Within r2SCAN + defect scattering theory, Al$_{2}$Ti (space group Cmmm) (axes labelled so that a is shorter than b) (remark: not checked against measurements; it's magnetic in only some functionals) is found to have a residual resistivity per at.% of excess Ti (dilute limit, with Ti on Al's site as the compensating defect, at the 2b Al site) of 23.4 μΩ cm.
Within RPBE + defect scattering theory, TiSi (space group Pnma) (remark: not checked against measurements; this defect holds the excess only above a site fraction of about 7e-08 at 400 °C; only the initial slope, as a whole at.% may add far less; it's magnetic in only some functionals) is found to have a residual resistivity per at.% of excess Ti (dilute limit, with Ti on Si's site as the compensating defect) of 158 μΩ cm.